Relaxed structures from a DFT study of the reaction CH3OH* → CH3O* + H* on Ru(0001) precovered with 1.3 cod per nm²

They can include metastable forms and reference structures, such as a clean host or a free molecule. Learned potentials proposed many of the starting structures, and made any amorphous part.

A slab (C16H24Ru100), relaxed in rev-vdW-DF2 with the first 50 atoms held:
140
Lattice="13.5531 0 0 -6.7765 11.7373 0 0 0 25" pbc="T T F"
Ru 0 1.565 6
Ru 2.711 1.565 6
Ru 5.421 1.565 6
Ru 8.132 1.565 6
Ru 10.842 1.565 6
Ru -1.355 3.912 6
Ru 1.355 3.912 6
Ru 4.066 3.912 6
Ru 6.777 3.912 6
Ru 9.487 3.912 6
Ru -2.711 6.26 6
Ru 0 6.26 6
Ru 2.711 6.26 6
Ru 5.421 6.26 6
Ru 8.132 6.26 6
Ru -4.066 8.607 6
Ru -1.355 8.607 6
Ru 1.355 8.607 6
Ru 4.066 8.607 6
Ru 6.776 8.607 6
Ru -5.421 10.955 6
Ru -2.711 10.955 6
Ru 0 10.955 6
Ru 2.711 10.955 6
Ru 5.421 10.955 6
Ru 1.355 0.782 8.138
Ru 4.066 0.782 8.138
Ru 6.777 0.782 8.138
Ru 9.487 0.782 8.138
Ru 12.198 0.782 8.138
Ru 0 3.13 8.138
Ru 2.711 3.13 8.138
Ru 5.421 3.13 8.138
Ru 8.132 3.13 8.138
Ru 10.843 3.13 8.138
Ru -1.355 5.477 8.138
Ru 1.355 5.477 8.138
Ru 4.066 5.477 8.138
Ru 6.777 5.477 8.138
Ru 9.487 5.477 8.138
Ru -2.711 7.825 8.138
Ru 0 7.825 8.138
Ru 2.711 7.825 8.138
Ru 5.421 7.825 8.138
Ru 8.132 7.825 8.138
Ru -4.066 10.172 8.138
Ru -1.355 10.172 8.138
Ru 1.355 10.172 8.138
Ru 4.066 10.172 8.138
Ru 6.777 10.172 8.138
Ru 0.012 1.565 10.28
Ru 2.712 1.584 10.26
Ru 5.412 1.573 10.278
Ru 8.128 1.566 10.263
Ru 10.855 1.571 10.256
Ru -1.362 3.916 10.282
Ru 1.373 3.905 10.27
Ru 4.053 3.899 10.284
Ru 6.787 3.915 10.275
Ru 9.485 3.902 10.276
Ru -2.711 6.256 10.264
Ru -0.005 6.259 10.263
Ru 2.718 6.259 10.273
Ru 5.423 6.254 10.268
Ru 8.13 6.262 10.276
Ru -4.075 8.604 10.268
Ru -1.349 8.617 10.272
Ru 1.357 8.63 10.259
Ru 4.065 8.62 10.27
Ru 6.781 8.602 10.266
Ru -2.708 10.945 10.263
Ru 0.024 10.949 10.267
Ru 2.695 10.946 10.262
Ru -5.416 10.955 10.268
Ru 5.419 10.957 10.266
Ru 1.319 0.729 12.325
Ru 4.049 0.75 12.35
Ru 12.219 0.774 12.319
Ru 10.852 3.121 12.329
Ru 8.133 3.161 12.325
Ru -1.396 5.502 12.324
Ru 1.378 5.475 12.339
Ru 4.102 5.54 12.326
Ru 6.792 5.489 12.338
Ru 9.497 5.466 12.337
Ru -2.729 7.816 12.321
Ru -0.048 7.823 12.347
Ru 5.437 7.814 12.325
Ru 8.128 7.828 12.335
Ru -4.059 10.139 12.324
Ru -1.427 10.164 12.318
Ru 4.139 10.162 12.325
Ru 6.769 10.182 12.329
Ru 6.773 0.78 12.35
Ru 9.516 0.806 12.354
Ru -0.012 3.092 12.38
Ru 5.447 3.147 12.369
Ru 2.763 7.853 12.355
Ru 2.72 3.137 12.822
Ru 1.352 10.172 12.819
H 4.242 0.816 14.188
H 7.075 0.891 14.233
H 9.345 0.944 14.19
H -0.007 3.442 14.234
H 1.127 5.406 14.167
H 0.147 7.669 14.186
H 2.451 7.713 14.216
C 3.498 1.721 14.324
H 5.353 2.825 14.262
C 1.875 4.502 14.323
C 0.566 8.761 14.325
C 2.169 11.577 14.317
C 4.219 2.976 14.422
C 1.137 3.256 14.386
C 2.014 8.773 14.391
C 0.721 11.562 14.4
H 2.008 0.321 14.911
H 4.12 10.995 14.934
H 3.351 5.886 14.978
H -1.374 9.335 14.969
C 2.44 1.257 15.313
C -0.34 9.431 15.345
C 3.088 10.9 15.322
C 2.897 4.952 15.356
C 1.314 2.275 15.541
C 4.016 3.931 15.595
C 2.767 9.417 15.552
C -0.017 10.915 15.569
H 0.367 1.734 15.692
H 3.709 8.868 15.71
H -0.955 11.464 15.75
H 4.959 4.467 15.782
H 2.92 0.983 16.274
H 2.388 5.212 16.306
H -0.305 8.872 16.301
H 3.069 11.46 16.278
H 1.495 2.857 16.463
H 3.811 3.329 16.498
H 2.167 9.284 16.47
H 0.597 11.048 16.478
